tetragonal Mg2SiSe4 (I-42m) was studied in DFT-HSE06, where its lowest optical phonon at the zone centre (negative if imaginary) equals 63.11 cm⁻¹.
orthorhombic Sc3Zr2TiCo6 (Cmmm) (+2.4% (001) biaxial strain) was studied in DFT-PBEsol, where its lowest optical phonon at the zone centre (negative if imaginary) equals 88.28 cm⁻¹.
Within DFT-PBEsol, GaNbO4 (P2/c) is found to have a lowest optical phonon at the zone centre (negative if imaginary) of 134.8 cm⁻¹, a mean electronic relative permittivity of 5.532, a mean lattice thermal conductivity at 300 K of 7.241 W/(m K), a mean lattice thermal conductivity at 300 K with a single isotope of each element of 7.257 W/(m K) and a long-wavelength refractive index (mean over directions) of 2.352.
Within DFT-r2SCAN, AuZn4 (I4/mmm) is found to have a lowest optical phonon at the zone centre (negative if imaginary) of 70.62 cm⁻¹.